formula & system & functional & remark & energy relative to AbbA BaaB stacking [meV per unit cell] \\
\hline
bilayer of GaSe-type GaInS2 (S-In-Ga-S from the bottom) on GaSe-type GaInS2 (S-Ga-In-S from the bottom) in AbbA CbbC stacking & sites lettered from the bottom, anions in capitals & HSE06-D3(BJ) on r2SCAN+rVV10 geometries & not checked against measurements; sensitive to the layer spacing, which this method didn't relax & 1.68 \\